(001) PdN2O6 surface (space group P2_1/c), top layer O, then O; r2SCAN+rVV10; surface energy 0.35 J/m2
BaSbO2Cl (space group Cmcm), interstitial H; r2SCAN with HSE06 band edges; transition level above valence band (+1/-1) 2.47 eV; transition level below conduction band (+1/-1) 1.51 eV
ScAlGe (space group Cmcm), (010) surface, ending in half a plane of Al over Ge; r2SCAN; tensile surface stress averaged over directions 0.6 N/m
ZnGaInO4 (space group P2/m), pair made of an O-site vacancy and Si substituting for Ga, long-range-ordered alloy; PBE0; transition level above valence band (+3/+1) 2.64 eV
(210) NiSbS surface (space group P2_13), top layer 2 Sb, then Ni; r2SCAN; surface energy 0.75 J/m2
Zr3TiN4 (space group R-3m); r2SCAN; volume 11.4 Å³/atom
CdYCsSe3 (space group Cmcm), Se-site vacancy, 8f site at (0, 0.38, 0.54); HSE06 (remark: further charges may be stable); transition level above valence band (+2/+1) 1.11 eV; transition level below conduction band (+2/+1) 2.03 eV; transition level above valence band (+1/0) 1.26 eV; transition level below conduction band (+1/0) 1.88 eV
(001) Zn3Rb2S4 surface (space group Ibam), top layer a half-occupied layer of Rb, then 2 S; r2SCAN; tensile surface stress averaged over directions -0.3 N/m
L10 PdFe, dilute limit of W doping; r2SCAN (remark: it replaces Fe); heat of solution at saturation 0.85 eV; change of volume 2.8 Å³ per solute atom; solute moment -0.6 μB
(101) GaAuV surface (space group P4/nmm), top layer Ga, then V; r2SCAN; surface energy 1.44 J/m2
(101) MnBa2S3 surface (space group Pnma), top layer Mn, then 2 S, from the bulk band edges; r2SCAN+rVV10; electron affinity 2.91 eV
(10-11) AlTa4C3 surface (space group P6_3/mmc), top layer C (out of TaC), then C, Ta, Ta (out of TaC) and Ta; r2SCAN; work function 4.70 eV
(11-21) GaNiZr surface (space group P-62m), top layer NiGa, then Zr and, on the other side, top layer 2 Ni, then 2 Zr; r2SCAN; mean surface energy 1.88 J/m²; mean tensile surface stress averaged over directions 1.9 N/m
Gd0.5Y1.5Ti2O7 (space group Fd-3m), random alloy; r2SCAN; mean nearest neighbour distances (Gd–O) 2.43 Å; mean nearest neighbour distances (Y–O) 2.41 Å
SrMo0.5Ge0.5O3 (space group P4/mmm), random alloy; r2SCAN+U; mean nearest neighbour distances (Mo–O) 2.02 Å; mean nearest neighbour distances (Ge–O) 1.91 Å
(310) VMg4O5 surface (space group I4/m), top layer VMg4O5, then VMg4O5; r2SCAN+U; outer atoms move out from slab middle (O) 0.01 Å; outer atoms move out from slab middle (Mg) -0.04 Å; outer atoms move out from slab middle (V) 0.02 Å